Calculated properties

compound; system; method; remark; Bader charge of Mo (ground state) [e]; Bader charge of Mo (with the core hole, counting its charge) [e]; range of the initial-state Mo 3d5/2 shifts over the like atoms (highest less lowest) [eV]
bare Mo(110); "surface Mo atom (bonded to 10 Mo, and to Ti and I of the adsorbate; level with the adsorbate-free surface's top heavy atom; one of 4 alike) beside reacted TiI4 (split into I3Ti (on Mo) and I (on Mo)), coverage 0.89 per nm²"; r2SCAN on r2SCAN+rVV10 geometries; other products may be lower; -0.01; -0.46; 0.26